Calculated properties

crystal, space group, theory, mean electron mass [m_e]
BaGa2HfO6, "I-42m, #121", optB86b-vdW, 0.41
HgZn5S6, "P3m1, #156", MS2, 0.19